First-principles data

According to r2SCAN, a (11-20)-oriented CdSnAsSb surface [#160] (8.9 Å film) has a computed smallest direct gap of 0.693 eV.
At the r2SCAN level, GaSbS2 [#166] shows a cell volume per atom of 22.2 Å^3/atom.
According to LDA, a (10-10)-oriented YSc2Al6 surface [#191] (20.1 Å film) has a computed bandgap of 0.00 eV.
According to HSE12, Cd substituting for Ti in Ti3Pt [Pm-3n] (16.7% Cd) has an average DOS within approximately ±0.4 eV of the Fermi level of 0.640 states/eV per atom.
According to PBEsol, the neutral B_i defect in Y2NiSi3 [#191] (24-atom cell, from the pure elements) has a formation enthalpy of 1.08 eV.
According to HSE06, CaPtP [#187] (remark: doubtful: it includes the strain energy of another functional's geometry) has a formation energy from the elements of -1.22 eV per atom.
At the r2SCAN+rVV10 level, Ge substituting for In in wolframite InTaO4 [P2/c] (1 in 4) shows a total magnetization of the cell of 1 Bohr magnetons and a highest spin moment of any atom of 0.246 Bohr magnetons.
At the optPBE-vdW level, Au8Al3 [#167] shows an average DOS within approximately ±0.4 eV of the Fermi level of 0.203 states/eV per atom.
At the HSE06 level, RaPo [#225] shows a computed largest gap near EF of 2.166 eV and a computed energy separation between the highest filled and lowest empty states of 2.166 eV.
At the PBE0-1/3 level, the O_F defect in BaPbF6 (barium hexafluoroplumbate) [#166] (4.17% O) shows a computed largest gap near EF of 6.085 eV, a computed energy separation between the highest filled and lowest empty states of 6.085 eV, a total magnetization of the cell of 1 Bohr magnetons and a highest spin moment of any atom of 0.917 Bohr magnetons.
At the PBEsol level, ZrTi2AgN [P4/mmm] shows an elastic stiffness constant C33 of 346.8 GPa, an elastic stiffness constant C44 of 68.94 GPa and a Poisson's ratio (Hill) of 0.281.
According to HSE06, the Ge_Sb defect in LiCa3SbO6 [#167] (1 in 4) has a computed largest gap near EF of 4.667 eV, a computed energy separation between the highest filled and lowest empty states of 0.727 eV, a total magnetization of the cell of 1 Bohr magnetons and a highest spin moment of any atom of 0.158 Bohr magnetons.
At the HSEsol level, Hf4InSn [#124] shows a computed bandgap of 0.00 eV.
According to SevenNet-0 (machine-learned potential), the neutral v_Zn defect in ZnIn2Se4 (zinc indium selenide) [#111] (28-atom cell, from the pure elements) has a formation enthalpy of 2.65 eV.
According to r2SCAN+rVV10, the Mn_Si defect in HfNi2Si2 [#139] (1 in 10) (remark: doubtful: it includes the strain energy of another functional's geometry) has a substitution energy E_sub of 2.31 eV.
According to r2SCAN, Ag2ZnSnTe4 [#121] has a length of lattice vector a of 6.280 Å and a unit-cell parameter c of 13.05 Å.